| Formula | Symmetry | System | Functional | Result |
|---|---|---|---|---|
| Bi2Mg10Te7 | Imm2, orthorhombic | light: 520, lifetime: 1, gap: G0W0, bands: semilocal | a photovoltaic cell's simulation (drift-diffusion, with G0W0's gap and AMSET on r2SCAN's bands) | PCE under a 520 nm laser 0.00 % |
| Zn8Se7S | C2, monoclinic | - | a photovoltaic cell's simulation (drift-diffusion, with HSE06's gap and AMSET on r2SCAN's bands) | PCE under a 520 nm laser 61.1 %; J–V curve fill factor at a laser wavelength of 520 nm 85 %; Jsc/Pin (520 nm laser) 388 mA/W; open-circuit voltage under 520 nm laser illumination 1.86 V |